Calculated properties

* TaNi5 (Cmmm), Sc substituting for Ta, 1 in 6: PET-OMAD-S (machine-learned potential) substitution energy E_sub 0.0 eV
* laitakarite (Bi4Se3) (R-3m, #166), substitutional Ag impurity at the Bi site (3-fold site), 1 in 16: TM (remark: doubtful: it includes the strain energy of another functional's geometry) substitution energy E_sub 1.2 eV
* ScRhNiZn (F-43m), Fe substituting for Ni, 1 in 8: r²SCAN+rVV10 substitution energy E_sub 1.4 eV
* Sc2SeS (P63/mmc), P substituting for Se, 1 in 8: r²SCAN+rVV10+SOC substitution energy E_sub 0.4 eV
* Sc2Hf3NbN6 (C2/m), S substituting for N (site 1 of 2), 1 in 18: MACE-MPA-0 (machine-learned potential) substitution energy E_sub 2.1 eV
* Sr2AlNbO6 (Fm-3m, #225), substitutional Ru impurity at the Al site, 1 in 4: vdW-DF-cx (remark: doubtful: it includes the strain energy of another functional's geometry) substitution energy E_sub 6.2 eV
* TiSi2-type RuAl2, substitutional Cd impurity at the Ru site, 1 in 8: PET-OMAD-S (machine-learned potential) substitution energy E_sub 3.7 eV
* Ti3Nb2C4 (C2/m), Si substituting for C (next to 1 Nb and 5 Ti), 1 in 12: WC (remark: doubtful: it includes the strain energy of another functional's geometry) substitution energy E_sub 3.1 eV